Computed values

[r²SCAN] ScCo2GaC (Cmcm): nearest neighbours (Co–C) = 1.71 Å, nearest neighbours (Co–Ga) = 2.35 Å, nearest neighbours (Sc–C) = 2.50 Å
[r2SCAN+U+rVV10] MnNpI6 (P-31m, #162): quadrupole coupling size (I) = 363 MHz, highest NQR line (I) = 102 MHz
[r²SCAN] CaLaMg2 (P4/mmm): states at the Fermi level = 0.58 per eV per atom
[r²SCAN] La3Cu4Sn4 (Immm): formation energy = -0.58 eV/atom
[r²SCAN] Cu2SiTe2Se (Cmc2_1, #36): bulk modulus = 61 GPa
[r2SCAN+rVV10] UOBr4 (I4/m, #87): elastic constant (C11) = 15.6 GPa, elastic constant (C12) = 11.1 GPa, elastic constant (C13) = 7.2 GPa, elastic constant (C33) = 180 GPa, elastic constant (C44) = 8.5 GPa, elastic constant (C66) = 10.1 GPa
[r2SCAN+rVV10] BaSe2O5 (C2/c, #15): mean Bader basin volume (Ba) = 24.2 Å³, mean Bader basin volume (Se) = 14.3 Å³, mean Bader basin volume (O) = 15.3 Å³
[r²SCAN] Ca3Mg2Al4 (C2/m, #12): interband ε2 (3 eV) = 15, interband ε2 (5 eV) = 3.1
[r²SCAN] CaPtSi (P2_1/c, #14): calculated band gap with spin-orbit coupling = 0.00 eV
[r²SCAN] Hf2Zn3Al (Fmmm): unscreened plasma energy of free electrons = 3.83 eV, least unscreened plasma energy over polarisations = 3.51 eV, lowest plasmon = 15.86 eV, sunlight absorbed by an opaque piece = 48 %, daylight through a 10 nm film = 30 %, width of hyperbolic range = 0.00 eV
[r2SCAN+rVV10] CsP15 (P-1, #2): electron effective mass = 1.20 m_e
[HSE] KCePo2 (R-3m, #166): calculated least direct gap = 2.10 eV
[r²SCAN] MgNiRh2B (P4/mmm): quadrupole coupling size (B) = 0.159 MHz, highest NQR line (B) = 0.080 MHz
[r2SCAN shifted to the HSE06 gap] Ag3Sc3HfSe8 (R-3m, #166): refractive index at 589 nm (across c) = 3.44, refractive index at 589 nm (along c) = 3.10
[r²SCAN] NbSnSb (Fddd, #70): volume = 22.2 Å³/atom
[r²SCAN] Ca5AuSn4 (P4/mmm, #123): volume = 26.9 Å³/atom